{"compound": "the reaction CH3C(CH3)NH* → CH3C(CH3)N* + H* on Mo(111)", "method": "r²SCAN+rVV10//rev-vdW-DF2", "remark": "not checked against measurements", "energy of reaction with all species adsorbed separately [eV]": -0.42}
{"compound": "11-cation-layer rutile (P42/mnm) SnO2(001) slab in vacuum", "system": "zero adsorbate coverage", "method": "LDA on r²SCAN+rVV10 geometries", "remark": "not checked against measurements", "surface energy σ (mean of both faces) [J/m²]": 2.24, "relative energy with respect to the bulk rutile phase (P42/mnm) [meV per cation]": 574.2, "magnitude of the vacuum-level offset between the two faces [eV]": 0.00}
{"compound": "amorphous indium zinc oxide with an atomic In:Zn ratio of 1:1", "system": "O atom (bonded to 3 In and 1 Zn at 2.04 to 2.34 Å), defect-free quenched configuration #1", "method": "LAK on r²SCAN geometries", "remark": "such values missed their lab check; a learned potential made the glass", "nuclear quadrupole coupling constant C_Q of ¹⁷O [MHz]": 3.61}
{"compound": "Ir(CO)3⁻ formation from gaseous Ir(CO)3(NO) by electron-induced dipolar dissociation with loss of NO⁺", "method": "ωB97M-V//ωB97X-D3(BJ)", "remark": "not checked against measurements; far from the other functionals", "thermochemical onset at 0 K [eV]": 8.64}
{"compound": "amorphous multicomponent oxide with In, Ga and Zn cations in a mole ratio of 1:1:2", "system": "O atom (neighbours Ga at 1.87 Å (which has 4 O), Zn at 1.96 Å (4 O), Zn at 1.99 Å (4 O), Zn at 2.12 Å (4 O); 3.94 Å from the defect) at an O vacancy (charge +2; the missing O was bonded to 2 In and 2 Zn; nearest metals In at 2.0 Å, Zn at 2.4 Å, In at 2.5 Å, Zn at 3.2 Å and Zn at 3.3 Å)", "method": "r²SCAN with half a core hole", "remark": "such values missed their lab check; a learned potential made the glass; includes a lasting rearrangement of the glass", "shift in the O K-edge absorption threshold with respect to the same atom without the defect [eV]": 0.34, "E_centroid(with defect) − E_centroid(without defect) for the same atom's O K-edge absorption [eV]": -0.19}
{"compound": "elementary step SiH2F* + * → SiH2* + F* on W(110)", "method": "harmonic transition-state theory on RPBE//rev-vdW-DF2", "log10 k_fwd (s⁻¹) at 200 °C": 4.5, "log10 k_fwd (s⁻¹) at 300 °C": 6.0, "log10 k_fwd (s⁻¹) at 400 °C": 7.0, "base-10 logarithm of the per-site reverse rate constant in s⁻¹ at 300 °C and unit coverages": 8.3}
{"compound": "5-atom Ir cluster on α-cristobalite SiO2(101) at 4.9 Cl nm⁻²", "system": "most stable cluster geometry obtained, surface reaction not included", "method": "r²SCAN+rVV10", "remark": "this method missed its lab check; may include a change of the surface itself; rests on an intact structure that is metastable against reacting with the surface", "cluster binding energy per atom vs. separated adatoms on the surface (positive = bound) [eV]": 2.53, "ΔE for detaching one adatom to infinite separation on the surface [eV]": 4.12, "ΔE per atom relative to bulk metal [eV]": 3.45, "average binding energy per atom of the supported cluster, free-atom reference (positive = bound) [eV]": 4.12, "fragmentation energy into adsorbed clusters of 3 and 2 atoms [eV]": 5.28}
{"compound": "amorphous Al2O3 surface bearing 7.2 OH groups per nm²", "system": "reaction Mo(CO)6 → Mo(CO)5* + CO at a full inhibitor layer of butylamine (bound by BuNH2 + OH* → C4H10N* + H2O; 3.6 per nm²), surface cell area 1.11 nm²", "method": "HSE06-D3(BJ)//r²SCAN+rVV10", "remark": "not checked against measurements; one patch of a glass that a learned potential made; the slab has a lower form", "reaction energy with the products still adsorbed, referenced to the separated reactants [eV]": 0.69}
{"compound": "perovskite-type SrTiO3/BaTiO3 superlattice with (111) interfaces", "system": "3 and 1 cation planes in turn, stress-free, space group Cm, pseudocubic axes a ≤ b ≤ c", "method": "r²SCAN+rVV10", "remark": "not checked against measurements; omits the quantum motion that keeps real SrTiO3 non-polar", "mean Ti polar displacement along the a axis [Å]": 0.052, "average Ti polar off-centering along b [Å]": 0.058, "average polar displacement of Ti along c [Å]": 0.062}
{"compound": "adsorbate-free Si(100) with buckled Si-Si dimers in a p(2×2) arrangement", "system": "Cl atom (in Cl4Ta; bonded to Ta, and to Si of the surface) of reacted TaCl5 (split into Cl4Ta (on Si) and Cl (on Si)), at a coverage of 0.85/nm²", "method": "HSE06 ΔSCF on r²SCAN+rVV10 geometries", "remark": "its lab check passed, but had no case like this; other products may be lower", "Cl 2p3/2 core-electron binding energy (CEBE) from the adsorbate-free substrate's vacuum level on a scale anchored to one measured line [eV]": 204.65}
{"compound": "hydrogenated amorphous silicon carbon nitride (SiCN:H) with 39 at.% H (model composition Si36N22C28H54)", "system": "reaction Si-N + CH3OH → Si-OCH3 + H-N of one molecule with one Si-N bond, single reaction site chosen for low E_product, 1.79 Å bond, first shell of attacked Si: 4 N, of leaving N: 3 Si, θ at N = 112° and 127° relative to the bond", "method": "r²SCAN+rVV10", "remark": "barely checked against measurements; the glass is a bond-switching model; probably about 0.2 eV too low, to judge by coupled cluster on molecules", "transition-state energy relative to the gas-phase molecule and pristine glass [eV]": 3.26, "energy barrier relative to the most stable pre-reaction complex at the bond [eV]": 3.80}
{"compound": "amorphous SiBCN with 8 at.% H (Si28B24N54C8H10 model)", "system": "reaction Si-C + H2 → Si-H + H-C of one molecule with one Si-C bond, single typical site: bond length 1.96 Å, Si under attack with 3 N and 1 C neighbors, departing C with 1 B and 3 Si neighbors and angles to the bond of 80°, 108° and 134°", "method": "r²SCAN on r²SCAN+rVV10 geometries", "remark": "barely checked against measurements; the glass is a bond-switching model; other bonds change too; this glass's gap and easiest reactions may be those of defects; probably about 0.2 eV too low, to judge by coupled cluster on molecules", "transition-state energy relative to the gas-phase molecule and pristine glass [eV]": 2.86, "energy barrier relative to the most stable pre-reaction complex at the bond [eV]": 0.19}
{"compound": "zinc-blende InSb", "space_group": "F-43m", "system": "interstitial Ru", "method": "r²SCAN+rVV10", "remark": "the spin is unsure; a lower state may be missing; the guest may have taken a host atom's site", "N_unpaired (q = +1)": 1, "μ_Ru in the PAW sphere at defect charge state q = +1 [μB]": 0.62}
{"compound": "the reaction Ta(NH)I* → TaNI* + H* on N-terminated ε-TaN(10-11)", "method": "harmonic transition-state theory on RPBE//rev-vdW-DF2", "log10 k_fwd (s⁻¹) at 200 °C": 3.9, "log10 k_fwd (s⁻¹) at 300 °C": 5.5, "log10 k_fwd (s⁻¹) at 400 °C": 6.6, "base-10 logarithm of the per-site reverse rate constant in s⁻¹ at 300 °C and unit coverages": 0.6}
{"compound": "a-MoO3 with 4.1 OH/nm² (Mo native oxide model)", "system": "H2 adsorbed on a full inhibitor layer of (dimethylamino)trimethylsilane (bound by SiMe3(NMe2) + H* → SiC3H9* + C2H7N; 2.7 per nm²), 1.46 nm² surface unit cell, gas-phase pressure of 10 Pa", "method": "transition-state theory on HSE06-D3(BJ)//r²SCAN+rVV10", "remark": "r2SCAN+rVV10 missed its lab check on layers' densities and losses; one patch of a glass that a learned potential made", "log10 θ_eq of the intact molecule at 250 °C, neglecting reactions": -9.3}
{"compound": "CsCl-type RuSi", "space_group": "Pm-3m", "observed": "RuSi (phase not stated): formation enthalpy -84.5 kJ/mol, or -0.438 eV/atom (298 K)", "method": "r²SCAN+rVV10//rev-vdW-DF2 in VASP", "E_form [eV/atom]": -0.66}
{"compound": "Mo at the S position paired with a vacancy of S across the layer in a free-standing 2H-MoS2 monolayer", "method": "rev-vdW-DF2", "remark": "not checked against measurements", "energy to form the neutral defect with chemical potentials fixed at those of bcc Mo and α-S [eV]": 7.99, "neutral defect formation energy (Mo-rich) [eV]": 5.32, "neutral defect formation energy (S-rich) [eV]": 10.67}
{"compound": "cubic Y2O3", "space_group": "Ia-3", "system": "interstitial Cl", "method": "r2SCAN meta-GGA", "remark": "the guest may have taken a host atom's site", "Q_Bader(Cl), q = +1 [e]": -0.78, "Q_Bader(Cl), q = -1 [e]": -0.80}
{"compound": "gaseous MoSCl3⁻", "system": "anion of: trichlorosulfidomolybdenum", "method": "ωB97M-V//ωB97X-D3(BJ)", "spin degeneracy of the electronic ground state": 3}
{"compound": "a-InGaZnO4", "system": "O atom (bonded to 1 In, 2 Ga and 2 Zn at 1.95 to 2.52 Å), defect-free quenched configuration #6", "method": "HSE06 on r²SCAN geometries", "remark": "such values missed their lab check; a learned potential made the glass", "nuclear quadrupole coupling constant C_Q of ¹⁷O [MHz]": 1.57}
{"compound": "the reaction Cu(acac)2* → Cu(acac)* + acac* on Al-terminated θ-CuAl2(001) precovered with 10.9 O per nm²", "system": "1.83 nm² cell, acac: acetylacetonate", "method": "harmonic transition-state theory on optB88-vdW//rev-vdW-DF2", "remark": "the same calculation in rev-vdW-DF2 missed its lab check on clean surfaces' barriers; the surface itself rearranges; a bond is so stretched that an adsorbate may be little more than its pieces; the layer rearranges into a higher form than its reference, and a lower one may exist; an adsorbed state may be short-lived; the layer has a lower arrangement that the search missed; counts from the reactant's rearranged layer; the top may be too high, as its layer is in a higher form than the reactant's; only an estimate, as no saddle converged; further bonds break past the saddle", "base-10 logarithm of the per-site reverse rate constant in s⁻¹ at 300 °C and unit coverages": -7.6}
{"compound": "Sm-doped monoclinic HfO2 (P21/c) with Sm on 18.8% of cation sites and charge-compensating vacancies on 4.69% of O sites", "system": "fully relaxed Hf26Sm6O61 supercell, one special quasi-random structure", "method": "r2SCAN meta-GGA", "remark": "not checked against measurements", "shortest pseudocubic lattice parameter [Å]": 5.215, "length of the middle pseudocubic axis [Å]": 5.226, "longest pseudocubic lattice constant [Å]": 5.356}
{"compound": "La2O3 (amorphous)", "system": "reaction La-O + HF → La-F + H-O of one molecule with one La-O bond, for one 2.36 Å La–O bond chosen for its low-energy transition state, attacked La coordinated by 6 O, leaving O by 3 La, La–O–La angles 106° and 106° to that bond", "method": "r²SCAN+rVV10", "remark": "this method missed its lab check on reaction energies; a learned potential made the glass; other bonds change too; the search is unsure in glasses with a metal; the molecule falls apart with no barrier; the attacked bond doesn't fully break", "reaction energy relative to the gas-phase molecule and the pristine glass (negative = exothermic) [eV]": -2.62}
{"compound": "oxygen vacancy (V_O) close to the interface between amorphous HfO2 and amorphous InGaZn4O7", "system": "6.6 Å into the amorphous InGaZn4O7 from interface 2, total charge +1, reaction: H in the O vacancy → the vacancy + H on a nearby anion", "method": "HISS + transition-state theory with a kT/h prefactor", "remark": "one path at one site in one model; an end point may not be fully relaxed; the path dips below its start; not checked against measurements", "log10 of the ZPE-corrected forward rate constant in s⁻¹ at 125 °C": -4.0, "log10 of the ZPE-corrected forward rate constant in s⁻¹ at 400 °C": 3.2}